Simulation summary

When GeSiN2O [#9] (at 2 GPa) is calculated with PBE, the computed smallest direct gap is 3.762 eV.
When Sn5Te4 [#139] is calculated with r²SCAN, the E_form is -0.01 eV per atom.